Calculated properties

formula	space group	case	theory	VBM depth below vacuum [eV]
Ca2MgO3	Immm	(001) facet, 9.8 Å thick	r2SCAN+D4	3.44
Ba4SbBr5	C2/m	(110) facet, 4.7 Å thick	DFT (PBEsol)	3.84
AlBN2	R3m	(11-20) surface, 8.5 Å film	SCAN+rVV10	5.25
In3B2PAs4	Imm2	(100) facet, 3.8 Å thick	r2SCAN+SOC	4.38